Computed values

When a Cl atom (bonded to Ru of the surface) of reacted Cl2 (split into 2 × Cl (on Ru)) on Ru(0001) fully covered with fcc-site H (adsorption density 0.99 nm⁻²) is calculated with r²SCAN+rVV10 (remark: other products may be lower), the adsorbate–substrate bond distance d(Cl–Ru) is 2.48 Å and the vertical offset Δz from the highest non-H atom of the pre-adsorption surface is 2.6 Å.